Calculated properties

We ran B2GP-PLYP-D3(BJ)//ωB97X-D3(BJ) on the gas-phase dissociative ionization e⁻ + BMe2(hfac) → BMe(hfac)⁺ + CH3 + 2 e⁻ (hfac: hexafluoroacetylacetonato) (remark: not checked against measurements) and found that its thermochemical threshold energy at 0 K is 9.20 eV.

We ran CCSD(T)//ωB97X-D3(BJ) on the gas-phase dissociative electron attachment e⁻ + ZrCl4(AsH3) → ZrCl3(AsH3)⁻ + Cl (remark: not checked against measurements) and found that its thermochemical threshold energy at 0 K is 3.46 eV.

We ran CCSD(T)//ωB97X-D3(BJ) on the gas-phase dissociative ionization e⁻ + SiCl(OMe)3 → SiCl(OMe)2⁺ + OCH3 + 2 e⁻ (remark: not checked against measurements) and found that its thermochemical threshold energy at 0 K is 11.97 eV.

When the gas-phase dissociative electron attachment e⁻ + IrCp(CO)(NCMe) → Ir(CO)(NCMe) + Cp⁻ (NCMe: acetonitrile) is calculated with r2SCAN-D4//ωB97X-D3(BJ) (remark: not checked against measurements), the thermochemical threshold energy at 0 K is 1.54 eV.

We ran ωB97M-V//ωB97X-D3(BJ) on the gas-phase dissociative electron attachment e⁻ + Pt(CO)3(CNMe) → Pt(CO)3⁻ + CNMe (CNMe: methyl isocyanide) (remark: not checked against measurements) and found that its thermochemical threshold energy at 0 K is -0.34 eV.

When the gas-phase ion-pair formation e⁻ + Ti(NCO)(NMe2)3 → Ti(NCO)(NMe2)2⁻ + NMe2⁺ (rearranged) + e⁻ is calculated with r2SCAN-D4//ωB97X-D3(BJ) (remark: not checked against measurements), the thermochemical threshold energy at 0 K is 8.82 eV.

When the gas-phase dissociative ionization e⁻ + SnH2(NMe2)2 → SnH2(NMe2) + NMe2⁺ (rearranged) + 2 e⁻ is calculated with r2SCAN-D4//ωB97X-D3(BJ) (remark: not checked against measurements), the thermochemical threshold energy at 0 K is 8.08 eV.

We ran r2SCAN-D4//ωB97X-D3(BJ) on the gas-phase dissociative electron attachment e⁻ + Mn(iPr-amd)2 → Mn(iPr-amd)⁻ + iPr-amd (iPr-amd: N,N'-diisopropylacetamidinato) (remark: not checked against measurements) and found that its thermochemical threshold energy at 0 K is 3.64 eV.

When the gas-phase dissociative ionization e⁻ + Nb(SiH3)F4 → Nb(SiH3)F3 + F⁺ + 2 e⁻ is calculated with CCSD(T)//ωB97X-D3(BJ) (remark: not checked against measurements), the thermochemical threshold energy at 0 K is 22.60 eV.

When the gas-phase dissociative ionization e⁻ + LaCl2(NHtBu) → LaCl(NHtBu) + Cl⁺ + 2 e⁻ is calculated with r2SCAN-D4//ωB97X-D3(BJ) (remark: not checked against measurements), the thermochemical threshold energy at 0 K is 18.31 eV.

When the gas-phase dissociative ionization e⁻ + Cu(nacnac)(OH2) → Cu(nacnac) + H2O⁺ + 2 e⁻ (nacnac: N,N'-dimethyl-2,4-pentanediiminato) is calculated with r2SCAN-D4//ωB97X-D3(BJ) (remark: not checked against measurements), the thermochemical threshold energy at 0 K is 12.70 eV.

We ran r2SCAN-D4//ωB97X-D3(BJ) on the gas-phase dissociative ionization e⁻ + Y(NH2)(NMe2)2 → Y(NH2)(NMe2)⁺ + NMe2 + 2 e⁻ (remark: not checked against measurements) and found that its thermochemical threshold energy at 0 K is 8.58 eV.